Simulation summary

Compound & Space group & Case & Method & Result & expt. \\
\hline
V$_6$OsGe (vanadium osmium germanide) & #200 & - & revTPSS & D(E) averaged from about 0.2 eV below to about 0.2 eV above E$_F$ 0.852 states/eV per atom & - \\
FeCoB (iron cobalt boride) & #46 & - & PBE & D(E) averaged from about 0.2 eV below to about 0.2 eV above E$_F$ 0.704 states/eV per atom; near-E$_F$ spin polarization -21.28 %; maximum local spin moment 1.978 μ_B & - \\
Li$_2$TaNbO$_6$ (lithium tantalum niobium oxide) & #38 & - & PBEsol & longest Nb bond length in the first coordination shell 1.976 Å & - \\
CuGaS$_2$ (copper gallium sulfide) & #156 & (10$\bar{1}$0)-plane biaxial strain: -1% & PBE & E$_{strain}$ 1.470 meV/atom; average in-plane normal stress (+ tensile, − compressive) -1.236 GPa & - \\
Co$_8$Ge$_3$Si & #44 & pressure: 4 GPa & PBEsol & longest Ge bond length in the first coordination shell 2.574 Å; ΔV/V$_0$ -1.602 % & - \\
ScGaAlN$_3$ (scandium gallium aluminum nitride) & #107 & +1.5% strain applied along the [110] axis & PBE & lattice parameter along the a axis 3.098 Å; unit-cell parameter c 12.66 Å; volumetric mass density 5.021 g/cc; average nearest-neighbor distance ⟨d$_{NN}$⟩ 2.035 Å; minimum first-shell coordination distance d$_{min}$ of Sc 2.172 Å; longest Sc bond length in the first coordination shell 2.211 Å & - \\
TiGe (titanium germanide) & #225 & cell parameters taken from ZrGe & PET-MAD-S 1.6 (machine-learned potential) & B$_0$ 45 GPa & - \\
Ru & - & (0001)-plane biaxial strain: +2.25% & r²SCAN & lattice parameter along the a axis 2.766 Å; unit-cell parameter c 4.217 Å; volumetric mass density 12.01 g/cc; average nearest-neighbor distance ⟨d$_{NN}$⟩ 2.645 Å; minimum first-shell coordination distance d$_{min}$ of Ru 2.645 Å; longest Ru bond length in the first coordination shell 2.766 Å & unstrained Ru (P63/mmc): a = 2.704, c = 4.281 Å (293 K), density = 12.36 g/cm³ (298 K, X-ray) \\
rock salt BiSe & - & - & LDA & D(E) averaged from about 0.2 eV below to about 0.2 eV above E$_F$ 0.695 states/eV per atom; mean carrier speed at the Fermi energy 10.72 10⁵ m/s; energy relative to the P$\bar{3}$m1 phase 139.5 meV/atom & - \\
CaHfO$_6$SrZr & #216 & - & HSE06@PBE & calculated direct gap E$_g$,dir 5.383 eV & - \\
In$_4$NPSb$_2$ & #160 & - & PET-OMat-S (machine-learned potential) & VRH shear modulus G 8.12 GPa; VRH Young's modulus 22.96 GPa; single-crystal elastic constant C11 51.27 GPa; single-crystal elastic constant C12 43.41 GPa; single-crystal elastic constant C13 31.52 GPa; single-crystal elastic constant C33 93.00 GPa & - \\
MnCoAlSi (manganese cobalt aluminum silicide) & #216 & +1.5% [111] uniaxial strain, lateral dimensions fixed & PBE & mean carrier speed at the Fermi energy 3.039 10⁵ m/s; E$_{strain}$ 2.720 meV/atom; axial stress under uniaxial loading (tensile positive) 5.020 GPa & - \\